Crystal  Space group  Functional  Result
C13H11N  P21  r²SCAN+rVV10  electron DOS mass mde 4.6 m₀; conduction band effective density of states Nc at room temperature 2.5e+20 cm⁻³; gap to the next-higher conduction band 0.00 eV; mh* 12 m₀; density-of-states mass md* for holes 6.8 m₀; NV (300 K) 4.5e+20 cm⁻³
CsSrFe2Br8  P-1  r²SCAN+U+rVV10  electron DOS mass mde 8.6 m₀; conduction band effective density of states Nc at room temperature 6.3e+20 cm⁻³; gap to the next-higher conduction band in the same spin channel 0.03 eV; mh* 43 m₀; density-of-states mass md* for holes 11 m₀; NV (300 K) 9e+20 cm⁻³
In2TiCl5  Cm  r²SCAN+U+rVV10  electron DOS mass mde 3.8 m₀; conduction band effective density of states Nc at room temperature 1.8e+20 cm⁻³; gap to the next-higher conduction band in the same spin channel 0.20 eV; energy offset to the CBM of the other spin channel 0.58 eV; mh* 5.4 m₀; density-of-states mass md* for holes 3.8 m₀
GaSb4F13  I-4  r2SCAN  electron DOS mass mde 1.9 m₀; conduction band effective density of states Nc at room temperature 6.3e+19 cm⁻³; gap to the next-higher conduction band 0.21 eV; mh* 18 m₀; density-of-states mass md* for holes 9.6 m₀; NV (300 K) 7.5e+20 cm⁻³
C7H10N2O  Pca21  r²SCAN+rVV10  electron DOS mass mde 4.2 m₀; conduction band effective density of states Nc at room temperature 2.2e+20 cm⁻³; gap to the next-higher conduction band 0.00 eV; mh* 4.1 m₀; density-of-states mass md* for holes 3.6 m₀; NV (300 K) 1.7e+20 cm⁻³
K2UMoO6(IO3)2  P21/c  r2SCAN  electron DOS mass mde 24 m₀; conduction band effective density of states Nc at room temperature 3e+21 cm⁻³; gap to the next-higher conduction band 0.00 eV; mh* 5.4 m₀; density-of-states mass md* for holes 6.5 m₀; NV (300 K) 4.2e+20 cm⁻³
Ba2MgAsP  Cmc21  r²SCAN+rVV10  electron DOS mass mde 0.54 m₀; conduction band effective density of states Nc at room temperature 1e+19 cm⁻³; gap to the next-higher conduction band 0.67 eV; mh* 0.83 m₀; density-of-states mass md* for holes 0.83 m₀; NV (300 K) 1.9e+19 cm⁻³
NaNO  P21/c  r2SCAN  electron DOS mass mde 8.3 m₀; conduction band effective density of states Nc at room temperature 6e+20 cm⁻³; gap to the next-higher conduction band 0.00 eV; mh* 7.0 m₀; density-of-states mass md* for holes 9.7 m₀; NV (300 K) 7.6e+20 cm⁻³
iron antimonate  Cmmm  r²SCAN+U  electron DOS mass mde 0.56 m₀; conduction band effective density of states Nc at room temperature 1e+19 cm⁻³; gap to the next-higher conduction band in the same spin channel 0.48 eV; mh* 2.6 m₀; density-of-states mass md* for holes 5.0 m₀; NV (300 K) 2.8e+20 cm⁻³
Zn3LaAs3  Pnma  r2SCAN  electron DOS mass mde 0.55 m₀; conduction band effective density of states Nc at room temperature 1e+19 cm⁻³; gap to the next-higher conduction band 0.00 eV; mh* 0.57 m₀; density-of-states mass md* for holes 0.69 m₀; NV (300 K) 1.4e+19 cm⁻³
C10H12O4  P21/c  r²SCAN+rVV10  electron DOS mass mde 23 m₀; conduction band effective density of states Nc at room temperature 2.8e+21 cm⁻³; gap to the next-higher conduction band 0.00 eV; mh* 9.1 m₀; density-of-states mass md* for holes 8.9 m₀; NV (300 K) 6.7e+20 cm⁻³
Mn(VO)2(PO4)2·4H2O  I4/m  r²SCAN+U  electron DOS mass mde 15 m₀; conduction band effective density of states Nc at room temperature 1.5e+21 cm⁻³; gap to the next-higher conduction band in the same spin channel 0.00 eV; mh* 40 m₀; density-of-states mass md* for holes 17 m₀; NV (300 K) 1.8e+21 cm⁻³